Calculated properties

Task: estimate the r2SCAN result for Re replacing Ga in monoclinic Ga2O3 (6-fold O-coordinated Ga site, mean distance 2.00 Å, total magnetic moment 2 μB for q = +2 and 3 μB for q = +1) (remark: from an extrapolated curve; such barriers missed their lab check, and real ones can be far lower).
Answer: classical capture barrier from the configuration-coordinate curves (electron capture at charge +2) 0.25 eV

Q: What does r2SCAN on HSE06 geometries give for a pair made of Al replacing In and Zn replacing In in bixbyite In2O3 (charge 0, spin 1/2, on the In site with 6 O at a mean 2.18 Å and the In site with 6 O at a mean 2.19 Å, about C1 symmetry, nucleus: In with 6 O at 2.11 to 2.28 Å, 4.69 Å from the atom with the most spin) (remark: a lower, rearranged state exists; the isotropic part lacks core polarization)?
A: The isotropic ¹¹⁵In hyperfine coupling a is -49.6 MHz and the axial ¹¹⁵In hyperfine coupling b (A∥ = a + 2b) is 2.60 MHz.

Task: estimate the transition-state theory on r2SCAN+rVV10 result for a hafnium adatom on tungsten (100) (remark: this method missed its lab check on barriers; the slab's magnetism may be an artefact).
Answer: rate per path of hopping in the easiest direction (25 °C) 3.9e-10 s⁻¹, rate per path of hopping in the easiest direction (100 °C) 9.1e-06 s⁻¹, rate per path of hopping in the easiest direction (250 °C) 0.88 s⁻¹ and rate per path of hopping in the easiest direction (400 °C) 510 s⁻¹

Task: estimate the harmonic transition-state theory on optB88-vdW//rev-vdW-DF2 result for the reaction SiCl4* → SiCl3* + Cl* on Ni-terminated δ-Ni2Si(100) (axes b < a < c) precovered with 3.8 SiCl per nm² (1.05 nm² cell) (remark: the same calculation in rev-vdW-DF2 missed its lab check on clean surfaces' barriers; the saddle is mainly another motion than the bond's breaking).
Answer: log10 of the forward rate constant in s⁻¹ (200 °C) 6.6, log10 of the forward rate constant in s⁻¹ (300 °C) 7.6, log10 of the forward rate constant in s⁻¹ (400 °C) 8.2 and log10 of the backward rate constant in s⁻¹ (300 °C, per site at unit coverages) -0.4